## PdPtCo2Ge2 [P4mm, tetragonal], Ga_Ge center (next to 4 Co, 1 Pd and 4 Pt), 1 in 8
DFT (r2SCAN) results
substitution energy E_sub: -0.51 eV

## VNiSi [P3m1, trigonal], Ga_Si center (next to 4 Ni and 6 V), 1 in 12
DFT (PBEsol) results
substitution energy E_sub: 0.60 eV

## Hf2Ge [I4/mcm], Sb substituting for Hf, 1 in 16
r2SCAN+SOC results
remark: doubtful: it includes the strain energy of another functional's geometry
substitution energy E_sub: 2.11 eV

## AlB2-type VB2 [P6/mmm, hexagonal], S_B center, 1 in 16
DFT (PBEsol) results
substitution energy E_sub: 5.31 eV

## fluorite-type AuIn2, Ni_In center, 1 in 16
hybrid DFT (HSE06) results
remark: doubtful: it includes the strain energy of another functional's geometry
substitution energy E_sub: 1.54 eV

## YPd3Ga4 [P4/mmm], Zn substituting for Ga, 1 in 16
hybrid DFT (HSE06) results
substitution energy E_sub: 0.32 eV

## CrPt9Ga2 [P4/mmm, tetragonal], Cd_Ga center, 1 in 8
r2SCAN+rVV10 results
remark: doubtful: it includes the strain energy of another functional's geometry
substitution energy E_sub: 0.79 eV

## LaZrNO2 [Pnma, orthorhombic], S_N center, 1 in 8
DFT (LDA) results
remark: doubtful: it includes the strain energy of another functional's geometry
substitution energy E_sub: 0.92 eV

## Ni2CuAl [I-4m2, tetragonal], Co_Ni center (site 1 of 2), 1 in 16
DFT (r2SCAN) results
remark: doubtful: it includes the strain energy of another functional's geometry
substitution energy E_sub: 0.50 eV

## La3Pt4Zn4 [C2/m, monoclinic], Cd_Zn center, 1 in 12
SevenNet-l3i5 (machine-learned potential) results
substitution energy E_sub: 0.32 eV

## MgZn7S5Te3 [Cm], Hg substituting for Zn (site 4 of 7), 1 in 14
PET-MAD-S 1.6 (machine-learned potential) results
substitution energy E_sub: 1.49 eV

## CaPtSiGe2 [I4mm], Sc substituting for Ca, 1 in 5
PET-MAD-S 1.6 (machine-learned potential) results
substitution energy E_sub: 0.81 eV

## CaFeCoC2 [I-4m2, tetragonal], Zr_Ca center, 1 in 5
DFT (r2SCAN) results
substitution energy E_sub: 0.75 eV

## 1T-VS2, Sb_S center, 1 in 18
PET-OMat-S (machine-learned potential) results
remark: doubtful: it includes the strain energy of another functional's geometry
substitution energy E_sub: 1.32 eV

## FeSi2 [P4/mmm], Zr substituting for Fe, 1 in 8
DFT (LDA) results
remark: doubtful: it includes the strain energy of another functional's geometry
substitution energy E_sub: 3.69 eV

## PtPd5As [P4/mmm, tetragonal], Si_As center, 1 in 4
hybrid DFT (HSE06) results
substitution energy E_sub: -0.92 eV

## gamma′-Ni3Al [Pm-3m, cubic], Nb_Al center, 1 in 8
hybrid DFT (HSE06) results
substitution energy E_sub: 0.88 eV

## TiNb4WC4 [P-1, triclinic], Hf_Ti center, 1 in 4
hybrid DFT (HSE06) results
substitution energy E_sub: 0.40 eV

## Nb2MoSe2Te4 [P3m1, trigonal], S_Te center (site 3 of 4), 1 in 16
PET-MAD-S 1.6 (machine-learned potential) results
remark: doubtful: it includes the strain energy of another functional's geometry
substitution energy E_sub: -1.37 eV

## Ru5Pt [P-62m, hexagonal], Cu_Ru center (next to 3 Pt and 9 Ru), 1 in 30
DFT (PBEsol) results
substitution energy E_sub: 0.97 eV

## LaIrCoSi2 [I-4m2, tetragonal], Ni_Co center, 1 in 5
DFT (r2SCAN) results
substitution energy E_sub: -0.02 eV

## Cu3AsSe4 [I-42m, tetragonal], Ag_As center, 1 in 4
AM05 results
remark: doubtful: it includes the strain energy of another functional's geometry
substitution energy E_sub: 0.71 eV

## Sn3Ge3Si2 [Pm, monoclinic], In_Sn center (next to 3 Ge and 1 Sn), 1 in 12
SG4 results
remark: doubtful: it includes the strain energy of another functional's geometry
substitution energy E_sub: 0.41 eV

## Y8GeTe3Se3 [R-3m, rhombohedral], I_Te center, 1 in 6
DFT (PBEsol) results
substitution energy E_sub: 0.85 eV